First-principles data

Pb2ZrTiO6 (I4mm) by r2SCAN, static, by perturbation theory => zero-frequency NLO coefficient d for co-polarized fields, maximized over direction 13.93 pm/V, d_powder(ω = 0) 11.77 pm/V
AgPbZrVO6 (R3m) by r2SCAN, static, by perturbation theory => zero-frequency NLO coefficient d for co-polarized fields, maximized over direction 30.14 pm/V, d_powder(ω = 0) 18.75 pm/V
CsMg6Al5Te14 (P1) by r2SCAN, static, by perturbation theory => zero-frequency NLO coefficient d for co-polarized fields, maximized over direction 21.10 pm/V, d_powder(ω = 0) 14.07 pm/V